DFT results

ZnGaAlO4 (Imma)
functional: r2SCAN meta-GGA
E_f: -2.45 eV per atom

La2MgNi16 (R3m)
functional: r2SCAN meta-GGA
E_f: -0.14 eV per atom

CuAl2-type AgIn2
functional: r2SCAN meta-GGA
E_f: -0.05 eV per atom

Sr3Cu2Sc2O5S2 (I4/mmm)
functional: r2SCAN meta-GGA
E_f: -2.65 eV per atom

hexagonal GeSb4Te7 (P-3m1)
functional: r²SCAN+D4
E_f: -0.11 eV per atom
expt.: formation enthalpy = -135.32 kJ/mol (layered tetradymite-like, 298 K, silver-saturated, extrapolated from 455-505 K, EMF of galvanic cells)

ScZr6N8 (Fm-3m)
functional: r2SCAN meta-GGA
E_f: -1.90 eV per atom

Zr4N3 (C2/m)
functional: r2SCAN meta-GGA
E_f: -1.71 eV per atom

Ti2WSi6 (C222)
functional: DFT (PBEsol)
E_f: -0.61 eV per atom

Hf2C (P42/mnm)
functional: r2SCAN meta-GGA
E_f: -0.70 eV per atom

Zr5Ge3 (P63/mcm)
functional: r2SCAN meta-GGA
E_f: -0.88 eV per atom

Sc3MgIn2 (C2/m)
functional: r2SCAN meta-GGA
E_f: -0.42 eV per atom

NiSi2 (Fm-3m)
functional: r2SCAN meta-GGA
E_f: -0.35 eV per atom
expt.: formation enthalpy = -86.5 kJ/mol (298 K)

Ti3GeO8 (P2/m)
functional: r2SCAN meta-GGA
E_f: -2.93 eV per atom

URhSi2 (Pnma)
functional: r2SCAN meta-GGA
E_f: -0.80 eV per atom

Hf2TcIn (P4/mmm)
functional: r2SCAN meta-GGA
E_f: -0.46 eV per atom

Cd2Ge2As3N (C2)
functional: r2SCAN meta-GGA
E_f: -0.04 eV per atom